Simulation summary

Al$_2$IrCoBe$_8$ in P$\bar{4}$m2, No. 115, +1% uniaxial deformation along [100] by PBEsol => mean atomic volume 9.1 Å3/atom
Al$_3$GaP$_2$As$_2$ in Amm2, No. 38, under biaxial strain of -2.4% in the (010) plane by GFN1-xTB (tight binding) => mean atomic volume 21.2 Å3/atom
TaLaMg$_2$O$_6$ in R$\bar{3}$, No. 148, external pressure of 10 GPa by PBEsol => mean atomic volume 12.1 Å3/atom
AlRh$_2$W in P4/mmm, No. 123 by LDA => mean atomic volume 13.5 Å3/atom
PtNiNb$_2$ in P2/m, No. 10 by CHGNet 0.3.0 (machine-learned potential) (remark: doubtful: this method may have relaxed the cell to another structure than the given one) => mean atomic volume 15.9 Å3/atom
infinite-layer NiGdO$_2$, external pressure of 12 GPa by PBEsol => mean atomic volume 10.8 Å3/atom
Ga$_2$Co$_4$MnV in R$\bar{3}$m, No. 166, under biaxial strain of -1.5% in the (0001) plane by r2SCAN => mean atomic volume 11.5 Å3/atom
V$_2$Ti$_2$Si$_4$As$_3$P in I4mm, No. 107 by r2SCAN+SOC => mean atomic volume 14.7 Å3/atom